Calculated properties

[r2SCAN on HSE06 geometries] zircon-type HfSiO₄, Ti at the Hf position complexed with a Si-on-Hf antisite defect, charge -1, spin 1/2, about Cs symmetry, nucleus: O with 1 Si at 1.63 Å, 1 Ti at 2.11 Å and 1 Hf at 2.23 Å, 2.11 Å from the atom with the most spin, mean of 2 alike: quadrupole coupling eQVzz/h of ¹⁷O = -3.03 MHz, net spin on the atom (in its Voronoi cell) = -0.002 electrons
[r2SCAN on HSE06 geometries] wurtzite ZnO in P6₃mc, Li at the Zn position complexed with Ag at the Zn position, charge 0, spin 1, about Cs symmetry, nucleus: O with 2 Zn at 1.98 Å, 1 Li at 2.05 Å and 1 Ag at 2.10 Å, 2.1 Å from the atom with the most spin: quadrupole coupling eQVzz/h of ¹⁷O = -7.00 MHz, net spin on the atom (in its Voronoi cell) = 0.415 electrons
[r2SCAN on HSE06 geometries] HfZrO4 in Pc, W on Hf's site next to a vacancy of Zr, polar orthorhombic phase, Hf and Zr in alternate (001) planes, charge -3, spin 1/2, about C1 symmetry, nucleus: O with 1 W at 1.77 Å and 1 Zr at 2.20 Å, 1.77 Å from the atom with the most spin: quadrupole coupling eQVzz/h of ¹⁷O = 1.37 MHz, net spin on the atom (in its Voronoi cell) = -0.016 electrons
[r2SCAN on HSE06 geometries] A-La₂O₃, N at the O position complexed with N at the O position, charge +3, spin 1/2, on the O site with 4 La at a mean 2.39 Å and the O site with 4 La at a mean 2.39 Å, about Ci symmetry, nucleus: O with 4 La at 2.37 to 2.45 Å, 2.86 Å from the atom with the most spin, mean of 2 alike: quadrupole coupling eQVzz/h of ¹⁷O = -0.52 MHz, net spin on the atom (in its Voronoi cell) = 0.013 electrons
[r2SCAN on HSE06 geometries] tetragonal rutile SnO₂, Cr at the Sn position, charge +1, spin 1/2, about D2h symmetry, nucleus: O with 1 Cr at 1.89 Å and 2 Sn at 2.15 Å, 1.89 Å from the atom with the most spin, mean of 2 alike (remark: the ground state is unsure): quadrupole coupling eQVzz/h of ¹⁷O = 4.44 MHz, net spin on the atom (in its Voronoi cell) = -0.052 electrons
[r2SCAN on HSE06 geometries] monoclinic HfO₂, N at the O position complexed with In at the Hf position, charge -1, spin 1/2, on the O site with 3 Hf at a mean 2.08 Å, about C1 symmetry, nucleus: O with 3 Hf at 2.04 to 2.14 Å, 2.81 Å from the atom with the most spin (remark: this charge is never the stable one): quadrupole coupling eQVzz/h of ¹⁷O = -0.58 MHz, net spin on the atom (in its Voronoi cell) = 0.034 electrons
[r2SCAN on HSE06 geometries] rutile GeO₂, Ge monovacancy complexed with Si at the Ge position, charge -3, spin 1/2, about C1 symmetry, nucleus: O with 1 Si at 1.80 Å and 1 Ge at 1.93 Å, with the most spin (remark: the sign means little, as η is near 1): quadrupole coupling eQVzz/h of ¹⁷O = -11.5 MHz
[r2SCAN on HSE06 geometries] α-Al2O3 in R-3c, Zn on Al's site next to Zn on Al's site, charge +1, spin 3/2, about C1 symmetry, nucleus: O with 3 Al at 1.88 to 2.01 Å and 1 Zn at 2.08 Å, 2.78 Å from the atom with the most spin (remark: the ground state is unsure): quadrupole coupling eQVzz/h of ¹⁷O = -4.52 MHz, net spin on the atom (in its Voronoi cell) = 0.275 electrons
[r2SCAN on HSE06 geometries] 4H-SiC in P6₃mc, O at the C position complexed with Ga at the Si position, 4H polytype, charge 0, spin 1/2, on the hexagonal site of Si and the quasi-cubic site of C, about C1 symmetry, nucleus: O with 2 Si at 1.76 Å and 1 Ga at 2.15 Å, part of the defect, 2.45 Å from the atom with the most spin (remark: the sign means little, as η is near 1): quadrupole coupling eQVzz/h of ¹⁷O = -3.90 MHz
[r2SCAN on HSE06 geometries] α-quartz SiO₂, Tc at the Si position, charge -1, spin 2, about C2 symmetry, nucleus: O with 1 Si at 1.57 Å and 1 Tc at 1.93 Å, 1.93 Å from the atom with the most spin, mean of 2 alike: quadrupole coupling eQVzz/h of ¹⁷O = -3.39 MHz, net spin on the atom (in its Voronoi cell) = 0.162 electrons
[r2SCAN on HSE06 geometries] baddeleyite (ZrO₂), Ta at the Zr position, charge 0, spin 1/2, about C1 symmetry, nucleus: O with 1 Ta at 2.12 Å and 3 Zr at 2.16 to 2.27 Å, 2.12 Å from the atom with the most spin (remark: the sign means little, as η is near 1): quadrupole coupling eQVzz/h of ¹⁷O = 1.06 MHz
[HSE06] anatase TiO₂ in I4₁/amd, vanadium at the Ti position, charge +2, spin 1/2, about C1 symmetry, nucleus: O with 3 Ti at 1.91 to 2.00 Å, 2.72 Å from the atom with the most spin, mean of 2 alike (remark: a lower, rearranged state exists; the sign means little, as η is near 1): quadrupole coupling eQVzz/h of ¹⁷O = -1.13 MHz, field-gradient asymmetry η = 0.91
[r2SCAN on HSE06 geometries] cubic Y2O3 in Ia-3, N on O's site next to N on O's site, charge -1, spin 1/2, about C2 symmetry, nucleus: O with 4 Y at 2.28 to 2.32 Å, 4.59 Å from the atom with the most spin, mean of 2 alike (remark: this charge is never the stable one): quadrupole coupling eQVzz/h of ¹⁷O = -0.78 MHz, net spin on the atom (in its Voronoi cell) = 0.011 electrons
[r2SCAN on HSE06 geometries] β-Ga2O3 in C2/m, In on Ga's site next to Mg on Ga's site, charge +1, spin 1, on the Ga site with 6 O at a mean 2.00 Å and the Ga site with 6 O at a mean 2.00 Å, about C1 symmetry, nucleus: O with 2 Ga at 1.92 to 2.12 Å and 1 Mg at 2.15 Å, with the most spin: quadrupole coupling eQVzz/h of ¹⁷O = -11.7 MHz, net spin on the atom (in its Voronoi cell) = 0.763 electrons
[r2SCAN on HSE06 geometries] MgO in Fm3̄m, Ti at the Mg position complexed with Na at the Mg position, charge -1, spin 1, about C2v symmetry, nucleus: O with 6 Mg at 2.08 to 2.13 Å, 4.72 Å from the atom with the most spin, mean of 4 alike: quadrupole coupling eQVzz/h of ¹⁷O = 0.23 MHz, net spin on the atom (in its Voronoi cell) = 0.001 electrons
[r2SCAN on HSE06 geometries] zircon-type ZrSiO₄, F at the O position complexed with Al at the Si position, charge -1, spin 1/2, about Cs symmetry, nucleus: O with 1 Si at 1.61 Å and 2 Zr at 2.19 to 2.21 Å, 2.21 Å from the atom with the most spin, mean of 2 alike (remark: the sign means little, as η is near 1): quadrupole coupling eQVzz/h of ¹⁷O = -2.50 MHz